{"compound": "ScAgAu2Zn2", "space_group": "P-3m1, No. 164", "method": "DFT (r2SCAN)", "occupation n_3d per Zn atom": 10, "occupied Zn 3d band center relative to the Fermi level [eV]": -7.59}
{"compound": "C26H36N2O2", "space_group": "P-1, No. 2", "method": "r2SCAN+rVV10", "Pugh's ratio B/G": 1.81, "compressional wave velocity [km s⁻¹]": 4.10, "transverse acoustic velocity [km s⁻¹]": 2.31, "mean sound velocity vm [km s⁻¹]": 2.57, "Debye temperature [K]": 387, "amorphous limit of the lattice thermal conductivity [W/(m·K)]": 1.2}
{"compound": "C10H10Cl6N2Pt", "space_group": "Ibam, No. 72", "method": "r2SCAN+rVV10", "ΔHf [eV atom⁻¹]": -0.29}
{"compound": "LaSc2Zr", "space_group": "R3m, No. 160", "method": "DFT (r2SCAN)", "Bader partial charge averaged over La sites [e]": -0.27, "Bader partial charge averaged over Sc sites [e]": 0.76, "Bader partial charge averaged over Zr sites [e]": -1.16}
{"compound": "AgGa4Al", "space_group": "C2/c", "method": "DFT (r2SCAN)", "R at λ = 450 nm [%]": 83, "R at λ = 550 nm [%]": 84, "R at λ = 633 nm [%]": 83, "R at λ = 650 nm [%]": 83}
{"compound": "Ca2Pt4ZnAl3", "space_group": "P-4m2, No. 115", "method": "DFT (r2SCAN)", "occupation n_5d per Pt atom": 9.2, "occupied Pt 5d band center relative to the Fermi level [eV]": -3.87, "occupation n_3d per Zn atom": 10, "occupied Zn 3d band center relative to the Fermi level [eV]": -7.48, "occupation n_3p per Al atom": 2.4, "occupied Al 3p band center relative to the Fermi level [eV]": -3.54}
{"compound": "EuIrIn4", "space_group": "Pmma, No. 51", "method": "DFT (r2SCAN)", "maximum sphere-projected spin moment [Bohr magnetons]": 6.82}
{"compound": "Cs2LiMn(CN)6", "space_group": "Fm-3m, No. 225", "method": "DFT (r2SCAN)", "Bader partial charge averaged over Cs sites [e]": 0.92, "Bader partial charge averaged over Li sites [e]": 0.92, "Bader partial charge averaged over Mn sites [e]": 1.43, "Bader partial charge averaged over C sites [e]": 0.74, "Bader partial charge averaged over N sites [e]": -1.44}
{"compound": "Rh4Sn5", "space_group": "Fmmm, No. 69", "method": "DFT (r2SCAN)", "mean Bader basin volume V_Bader of Rh [Å³]": 18.2, "mean Bader basin volume V_Bader of Sn [Å³]": 20.5}
{"compound": "K8Cr4UO18(NO3)2", "space_group": "P-1, No. 2", "method": "DFT (r2SCAN)", "occupation n_5f per U atom": 2.6, "uranium 5f band centre (filled states only, valence band top at zero) [eV]": -1.72, "occupation n_2p per N atom": 1.8, "nitrogen 2p band centre (filled states only, valence band top at zero) [eV]": -7.57, "occupation n_2p per O atom": 4.7, "oxygen 2p band centre (filled states only, valence band top at zero) [eV]": -2.13}
{"compound": "NdMnO4", "space_group": "I4_1/amd, No. 141", "method": "r2SCAN+U", "remark": "4f levels left out", "ΔE_hull [meV/atom]": 59, "D_calc [g/cm3]": 5.10, "total magnetization excluding 4f moments [μB per formula unit]": 0.00}
{"compound": "Mg2PdGa6", "space_group": "C2/m, No. 12", "method": "DFT (r2SCAN)", "mean atomic volume [Å³ per atom]": 17.6}
{"compound": "Cs2ZnTe2", "space_group": "Ibam, No. 72", "method": "r2SCAN+rVV10", "occupation n_5p per Te atom": 5.2, "tellurium 5p band centre (filled states only, valence band top at zero) [eV]": -1.11}
{"compound": "Hf4GaC2Sb", "space_group": "P-6m2, No. 187", "method": "DFT (r2SCAN)", "ε2 at 3 eV excluding the intraband (Drude) term": 10, "ε2 at 5 eV excluding the intraband (Drude) term": 9.5}
{"compound": "LuPdAs", "space_group": "P-62m", "method": "DFT (r2SCAN)", "bulk modulus B0 [GPa]": 119}
{"compound": "NaTlZnF6", "space_group": "P-31c, No. 163", "method": "DFT (r2SCAN)", "electron mass m* in the basal (ab) plane [mₑ]": 0.69, "electron effective mass me* along the c direction [mₑ]": 0.83}